Simulation summary

According to r2SCAN, H_i near the SiO2/Si0.75Ge0.25(001) interface, Si0.75Ge0.25 strained to Si (1.0 Å deep in the amorphous SiO2 measured from interface #2, number of bonds: 1 to O for charge +1 e, 1 to Si for charge -1 e) (remark: one site in one model; the same calculation in HSE06 missed its lab check) has a trap energy E_T − E_V for the +1/-1 transition, with respect to the Si0.75Ge0.25 valence band of 0.39 eV.